{"compound": "amorphous SiO2 with 4.1×10¹⁴ OH/cm²", "system": "reaction O-H* + O-PCl2* → (O)2PCl* + HCl (later ligand exchange; following O-H* + PCl3 → O-PCl2* + HCl; the grafted P is bonded to one O of the surface), surface cell area 1.45 nm²", "method": "transition-state theory on RPBE//r²SCAN+rVV10", "remark": "r2SCAN+rVV10 missed its lab check on barriers; one patch of a glass that a learned potential made", "log10 of the rate constant in s⁻¹ at 100 °C": -0.3, "log10 of the rate constant in s⁻¹ at 200 °C": 2.3, "log10 of the rate constant in s⁻¹ at 300 °C": 4.0, "log10 of the rate constant in s⁻¹ at 400 °C": 5.2}